Simulation summary

1. tetragonal NaAgMgSiTe₄ (I4̄, tetragonal): HSE06 D_calc 4.362 g cm⁻³, average nearest-neighbor distance ⟨d_NN⟩ 2.662 Å, lattice parameter a 6.834 Å, lattice parameter c 11.31 Å, average of the 4 shortest interatomic distances from the Mg site 2.807 Å
2. orthorhombic InAg₃ (Pmmm, orthorhombic): r2SCAN D_calc 9.828 g cm⁻³, average nearest-neighbor distance ⟨d_NN⟩ 2.917 Å, lattice parameter a 3.014 Å, lattice parameter b 4.128 Å, lattice parameter c 5.956 Å, average of the 12 shortest interatomic distances from the In site 2.987 Å
3. rhombohedral NiPtCl₆ (R3̄, rhombohedral): r2SCAN D_calc 4.703 g cm⁻³, average nearest-neighbor distance ⟨d_NN⟩ 2.356 Å, lattice parameter a 5.937 Å, lattice parameter c 16.19 Å, average of the 2 shortest interatomic distances from the Cl site 2.376 Å
4. orthorhombic Fe₆Co₃Ni (Amm2, orthorhombic): PBEsol D_calc 8.659 g cm⁻³, average nearest-neighbor distance ⟨d_NN⟩ 2.406 Å, lattice parameter a 2.820 Å, lattice parameter b 3.955 Å, lattice parameter c 19.62 Å, mean interatomic distance between cobalt and its 8 nearest neighbouring atoms 2.419 Å
5. tetragonal LuInGa₂N₄ (I4̄, tetragonal): r2SCAN D_calc 7.428 g cm⁻³, average nearest-neighbor distance ⟨d_NN⟩ 2.018 Å, lattice parameter a 4.824 Å, lattice parameter c 9.324 Å, average of the 4 shortest interatomic distances from the Lu site 2.182 Å
6. orthorhombic Ta₂WNbC₄ (Cmmm, orthorhombic): r2SCAN D_calc 13.02 g cm⁻³, average nearest-neighbor distance ⟨d_NN⟩ 2.210 Å, lattice parameter a 6.274 Å, lattice parameter b 8.891 Å, lattice parameter c 3.139 Å, average of the 6 shortest interatomic distances from the Nb site 2.241 Å
7. cubic Sr₂AuP (Fm3̄m, cubic): r2SCAN D_calc 6.318 g cm⁻³, average nearest-neighbor distance ⟨d_NN⟩ 3.253 Å, lattice parameter a 7.512 Å, average of the 8 shortest interatomic distances from the P site 3.253 Å
8. rhombohedral LiNa₂BiCl₆ (R3, rhombohedral): r2SCAN D_calc 3.128 g cm⁻³, average nearest-neighbor distance ⟨d_NN⟩ 2.646 Å, lattice parameter a 6.883 Å, lattice parameter c 18.42 Å, average of the 6 shortest interatomic distances from the Na site 2.811 Å
9. monoclinic TiZr₂S₂Se₄ (C2/m, monoclinic): r2SCAN+D3(BJ) D_calc 4.812 g cm⁻³, average nearest-neighbor distance ⟨d_NN⟩ 2.561 Å, lattice parameter a 13.59 Å, lattice parameter b 3.673 Å, lattice parameter c 8.755 Å, conventional unit cell angle β 105.5 degrees
10. rhombohedral LaPdAl₄Ge₂ (R3̄m, rhombohedral): r2SCAN D_calc 5.068 g cm⁻³, average nearest-neighbor distance ⟨d_NN⟩ 2.615 Å, lattice parameter a 4.192 Å, lattice parameter c 32.20 Å, average of the 8 shortest interatomic distances from the Pd site 2.536 Å
11. BaMgCu2V2O8 (P-3): HSE06 D_calc 4.896 g cm⁻³, average nearest-neighbor distance ⟨d_NN⟩ 1.859 Å, lattice parameter a 5.267 Å, lattice parameter c 7.320 Å, average of the 4 shortest interatomic distances from the Cu site 2.079 Å
12. Ca6ZrSe8 (Fm-3m), -0.75% biaxial strain in the (001) plane: HSE06 D_calc 3.946 g cm⁻³, average nearest-neighbor distance ⟨d_NN⟩ 2.833 Å, shortest Ca–neighbor distance in the first coordination shell 2.927 Å, largest Ca–ligand distance in the first coordination shell 2.965 Å, out-of-plane strain normal to (001) 0.301 %
13. La2InSn (P4/mmm): r2SCAN D_calc 6.939 g cm⁻³, average nearest-neighbor distance ⟨d_NN⟩ 3.304 Å, lattice parameter a 4.228 Å, lattice parameter c 6.845 Å, average of the 8 shortest interatomic distances from the Sn site 3.391 Å
14. orthorhombic Pb₄CdTe₅ (Immm, orthorhombic): HSE06 D_calc 7.875 g cm⁻³, average nearest-neighbor distance ⟨d_NN⟩ 3.157 Å, lattice parameter a 4.537 Å, lattice parameter b 6.478 Å, lattice parameter c 22.66 Å, average of the 6 shortest interatomic distances from the Cd site 3.119 Å
15. monoclinic HfZr₂C (C2/c, monoclinic): r2SCAN D_calc 8.183 g cm⁻³, average nearest-neighbor distance ⟨d_NN⟩ 2.275 Å, lattice parameter a 5.662 Å, lattice parameter b 9.937 Å, lattice parameter c 5.663 Å, conventional unit cell angle β 108.2 degrees
16. MoRu3 (Pmmn): r2SCAN D_calc 11.85 g cm⁻³, average nearest-neighbor distance ⟨d_NN⟩ 2.673 Å, lattice parameter a 4.324 Å, lattice parameter b 5.465 Å, lattice parameter c 4.734 Å, shortest distance between ruthenium and a neighbouring atom 2.672 Å
17. tetragonal TaAgPtNi (I4̄m2, tetragonal): r2SCAN D_calc 15.18 g cm⁻³, average nearest-neighbor distance ⟨d_NN⟩ 2.700 Å, lattice parameter a 3.819 Å, lattice parameter c 8.139 Å, average of the 12 shortest interatomic distances from the Ag site 2.760 Å
18. Nb4SiGe3Se4 (I-42m): r2SCAN+D3(BJ) D_calc 6.882 g cm⁻³, average nearest-neighbor distance ⟨d_NN⟩ 2.607 Å, lattice parameter a 4.928 Å, lattice parameter c 18.55 Å, mean interatomic distance between silicon and its 8 nearest neighbouring atoms 2.554 Å, mean interatomic distance between germanium and its 8 nearest neighbouring atoms 2.572 Å
19. trigonal MgHg₅Se₄Te₂ (P31m, trigonal): r2SCAN D_calc 7.149 g cm⁻³, average nearest-neighbor distance ⟨d_NN⟩ 2.677 Å, lattice parameter a 7.679 Å, lattice parameter c 7.269 Å, mean interatomic distance between mercury and its 4 nearest neighbouring atoms 2.743 Å
20. L12 Pt₃Cd, +1.6% isotropic strain within the (001) plane: r2SCAN D_calc 17.90 g cm⁻³, average nearest-neighbor distance ⟨d_NN⟩ 2.822 Å, shortest Pt–neighbor distance in the first coordination shell 2.822 Å, largest Pt–ligand distance in the first coordination shell 2.876 Å, out-of-plane strain normal to (001) -2.296 %
21. rhombohedral RhCo₄ (R3̄m, rhombohedral): r2SCAN D_calc 9.674 g cm⁻³, average nearest-neighbor distance ⟨d_NN⟩ 2.491 Å, lattice parameter a 2.557 Å, lattice parameter c 30.81 Å, average of the 12 shortest interatomic distances from the Rh site 2.581 Å
22. cubic Fr₂KLuI₆ (Fm3̄m, cubic): r2SCAN D_calc 4.717 g cm⁻³, average nearest-neighbor distance ⟨d_NN⟩ 3.300 Å, lattice parameter a 12.60 Å, average of the 6 shortest interatomic distances from the Lu site 2.963 Å
23. La3Ti3Al2C2 (Fmmm): r2SCAN D_calc 5.057 g cm⁻³, average nearest-neighbor distance ⟨d_NN⟩ 2.489 Å, lattice parameter a 8.457 Å, lattice parameter b 9.671 Å, lattice parameter c 10.25 Å, mean interatomic distance between titanium and its 2 nearest neighbouring atoms 2.124 Å
24. tetragonal NaCd₂GaSe₄ (I4̄2m, tetragonal): r2SCAN D_calc 4.730 g cm⁻³, average nearest-neighbor distance ⟨d_NN⟩ 2.524 Å, lattice parameter a 6.344 Å, lattice parameter c 11.05 Å, mean interatomic distance between selenium and its 4 nearest neighbouring atoms 2.641 Å
25. orthorhombic KLi₂Bi (Pmmn, orthorhombic): HSE06 D_calc 3.742 g cm⁻³, average nearest-neighbor distance ⟨d_NN⟩ 3.024 Å, lattice parameter a 4.857 Å, lattice parameter b 7.188 Å, lattice parameter c 6.659 Å, average of the 12 shortest interatomic distances from the K site 3.742 Å
26. rhombohedral Ca₃Ta₂O₈ (R3̄m, rhombohedral): r2SCAN D_calc 5.391 g cm⁻³, average nearest-neighbor distance ⟨d_NN⟩ 1.946 Å, lattice parameter a 5.899 Å, lattice parameter c 18.71 Å, avg. 1NN shell distance (Ca site) 2.363 Å
27. LiScTe2 (P3m1): PBEsol D_calc 4.634 g cm⁻³, average nearest-neighbor distance ⟨d_NN⟩ 2.761 Å, lattice parameter a 4.146 Å, lattice parameter c 7.392 Å, average of the 6 shortest interatomic distances from the Sc site 2.914 Å
28. AuNiIn (F-43m): r2SCAN D_calc 10.64 g cm⁻³, average nearest-neighbor distance ⟨d_NN⟩ 2.658 Å, lattice parameter a 6.139 Å, average of the 4 shortest interatomic distances from the Ni site 2.658 Å
29. trigonal GeTe (P3m1, trigonal): r2SCAN+rVV10 D_calc 5.417 g cm⁻³, average nearest-neighbor distance ⟨d_NN⟩ 2.750 Å, lattice parameter a 3.942 Å, lattice parameter c 4.562 Å, average of the 3 shortest interatomic distances from the Te site 2.750 Å; vs experimental value: GeTe (R3m): density 6.17 g/cm³ (single crystal, 298 K)
30. Ta4Nb2V (Cmmm): r2SCAN D_calc 12.90 g cm⁻³, average nearest-neighbor distance ⟨d_NN⟩ 2.666 Å, lattice parameter a 5.141 Å, lattice parameter b 8.848 Å, lattice parameter c 5.437 Å, mean interatomic distance between vanadium and its 4 nearest neighbouring atoms 2.558 Å
31. cubic Mo₆IrPt (Pm3̄, cubic): r2SCAN D_calc 12.92 g cm⁻³, average nearest-neighbor distance ⟨d_NN⟩ 2.552 Å, lattice parameter a 4.983 Å, mean interatomic distance between iridium and its 12 nearest neighbouring atoms 2.782 Å, mean interatomic distance between platinum and its 12 nearest neighbouring atoms 2.789 Å
32. cubic Hf₃SnO₈ (P4̄3m, cubic): HSE06 D_calc 9.819 g cm⁻³, average nearest-neighbor distance ⟨d_NN⟩ 2.054 Å, lattice parameter a 5.095 Å, average of the 8 shortest interatomic distances from the Hf site 2.208 Å